Computed values

WSSe, two-dimensional crystal by AM05 → lowest optical phonon at the zone centre (negative if imaginary) 197.0 cm⁻¹
Pb2Ti2P3Cl3 [P-6m2, No. 187] by PBE → lowest optical phonon at the zone centre (negative if imaginary) -75.81 cm⁻¹
HfSi2O6 [C222, No. 21], in the unit cell of TiSi2O6 by PBEsol → lowest optical phonon at the zone centre (negative if imaginary) -141.8 cm⁻¹, mean electronic relative permittivity 2.545, long-wavelength refractive index (mean over directions) 1.595
RuCoAl2 [P4/mmm], +6.75% shear strain between [110] and [001] by PBEsol → lowest optical phonon at the zone centre (negative if imaginary) 179.8 cm⁻¹
LaYTe3 [P3m1, No. 156] by PBEsol → lowest optical phonon at the zone centre (negative if imaginary) 57.62 cm⁻¹
CaC2-type calcium peroxide by PBE (remark: doubtful) → lowest optical phonon at the zone centre (negative if imaginary) 30.29 cm⁻¹
C3GeSi6 [R3m, No. 160] by GFN1-xTB (tight binding) → lowest optical phonon at the zone centre (negative if imaginary) 75.18 cm⁻¹
In3GaSe4 [P3m1] by PET-OMAD-S+D3(BJ) (machine-learned potential) → lowest optical phonon at the zone centre (negative if imaginary) 21.53 cm⁻¹
L12 Au3Ni, under an applied pressure of 8 GPa by PBE → lowest optical phonon at the zone centre (negative if imaginary) 93.75 cm⁻¹
rock-salt lead telluride [Fm-3m, No. 225], under biaxial strain of -1% in the (110) plane by PBE → lowest optical phonon at the zone centre (negative if imaginary) 24.36 cm⁻¹
ScGaAl2N4 [P3m1] by PET-OMat-S (machine-learned potential) → lowest optical phonon at the zone centre (negative if imaginary) 115.4 cm⁻¹
Ni2RuGe [Fm-3m, No. 225] by PET-OMat-S (machine-learned potential) → lowest optical phonon at the zone centre (negative if imaginary) 140.0 cm⁻¹
YSc2In2N5 [Immm, No. 71], (001) in-plane biaxial strain of +1.6%, no out-of-plane cell relaxation by PBE → lowest optical phonon at the zone centre (negative if imaginary) 85.29 cm⁻¹
ordered ZnSe0.25S0.75 [P-43m, No. 215] by PBEsol → lowest optical phonon at the zone centre (negative if imaginary) 83.48 cm⁻¹, mean electronic relative permittivity 6.387, birefringence (extraordinary less ordinary index) 0.000
layered perovskite KLaTiO4 by r2SCAN → lowest optical phonon at the zone centre (negative if imaginary) 61.42 cm⁻¹
ordered W0.5Mo0.5S2 [P-6m2, No. 187] by PBEsol+D3(BJ) → lowest optical phonon at the zone centre (negative if imaginary) 42.16 cm⁻¹, mean electronic relative permittivity 12.99, long-wavelength refractive index (mean over directions) 3.604
Hf3S4Se2 [Cm, No. 8] by SevenNet-0+D3(BJ) (machine-learned potential) → lowest optical phonon at the zone centre (negative if imaginary) 56.94 cm⁻¹
HfO2 (hafnium oxide) [P4_2/mnm, No. 136], in the unit cell of VO2 by PBE → lowest optical phonon at the zone centre (negative if imaginary) -266.5 cm⁻¹
LiBiO3 [R-3], on the lattice of LiNbO3 by r2SCAN → lowest optical phonon at the zone centre (negative if imaginary) 98.01 cm⁻¹
Sn2PbSi [P-4m2, No. 115] by PET-MAD-S 1.6 (machine-learned potential) → lowest optical phonon at the zone centre (negative if imaginary) 41.37 cm⁻¹
PbAu2O4 [I4_1/a, No. 88] by MACE-MPA-0 (machine-learned potential) → lowest optical phonon at the zone centre (negative if imaginary) 50.93 cm⁻¹
ZB indium phosphide, under biaxial strain of -1.5% in the (001) plane by PBE → lowest optical phonon at the zone centre (negative if imaginary) 288.1 cm⁻¹
ordered Cd0.75Hg0.25Se [P3m1, No. 156] by Stillinger-Weber (force field) → lowest optical phonon at the zone centre (negative if imaginary) 40.79 cm⁻¹
Pt8In2Bi [P4/mmm, No. 123] by PET-OMAD-S (machine-learned potential) → lowest optical phonon at the zone centre (negative if imaginary) 44.77 cm⁻¹
ordered In0.5Al0.5Sb [P-4m2, No. 115], uniaxial [100] strain of -1% by PBE+D3(BJ) → lowest optical phonon at the zone centre (negative if imaginary) 47.15 cm⁻¹
wurtzite indium antimonide [P6_3mc, No. 186], under biaxial strain of -0.5% in the (11-20) plane by revPBE+D3(BJ) → lowest optical phonon at the zone centre (negative if imaginary) 19.66 cm⁻¹
Cs2Zn3N2Se [P6/mmm, No. 191] by SevenNet-l3i5 (machine-learned potential) → lowest optical phonon at the zone centre (negative if imaginary) -152.2 cm⁻¹
Hf3CoNi2P3 [Amm2, No. 38] by PET-OMat-S (machine-learned potential) → lowest optical phonon at the zone centre (negative if imaginary) 100.1 cm⁻¹
PbSi7C8 [P3m1, No. 156] by r2SCAN → lowest optical phonon at the zone centre (negative if imaginary) 63.75 cm⁻¹
rock-salt rubidium fluoride, under biaxial strain of -3% in the (110) plane by PBE → lowest optical phonon at the zone centre (negative if imaginary) 129.1 cm⁻¹
MnPdPtCo [P4mm, No. 99] by PBE → lowest optical phonon at the zone centre (negative if imaginary) 96.64 cm⁻¹
W2GeSiO8 [Imm2, No. 44] by SevenNet-l3i5 (machine-learned potential) → lowest optical phonon at the zone centre (negative if imaginary) 96.91 cm⁻¹